Calculations on CdHg$_{2}$Zn$_{2}$Se$_{5}$ (space group R3m, no. 160) with PET-OMAD-S (machine-learned potential) yield a formation energy of -0.44 eV/atom.
With HSE06, we obtain for SrAg$_{2}$GaIn (space group Imm2, no. 44) a formation energy of -0.31 eV/atom.
With HSE06, we obtain for ZrWMo2Si8 (space group P4/mmm) a formation energy of -0.46 eV/atom.
Calculations on ordered In$_{0.5}$Al$_{0.5}$Se (space group I4/mcm, no. 140) with PET-OMAD-S (machine-learned potential) yield a formation energy of -0.67 eV/atom.
With SCAN, we obtain for CaCuRuGe$_{2}$ (space group I-4m2, no. 119) (remark: doubtful: it includes the strain energy of another functional's geometry) a formation energy of -0.48 eV/atom.
With AM05, we obtain for Y$_{3}$SnSb$_{4}$ (space group Pm-3m, no. 221) a formation energy of -0.84 eV/atom.
Calculations on ScLu2AlO6 (space group C2/m) with HSE06 yield a formation energy of -3.51 eV/atom.
Calculations on RbNaO (space group F-43m) with HSE06 yield a formation energy of -0.89 eV/atom.
Calculations on Sr2GeO4 (space group Ama2) with vdW-DF-cx yield a formation energy of -2.76 eV/atom.
Calculations on Li$_{2}$ThGeSeS$_{3}$ (space group Pm, no. 6) with HSE06 yield a formation energy of -1.34 eV/atom.
Calculations on In$_{5}$N$_{3}$As$_{2}$ (space group C2, no. 5) with PET-OMAD-S (machine-learned potential) yield a formation energy of 0.03 eV/atom.
With r²SCAN+D3(BJ)-ATM, we obtain for Rb$_{3}$K$_{3}$OSe$_{2}$ (space group Fmm2, no. 42) a formation energy of -1.22 eV/atom.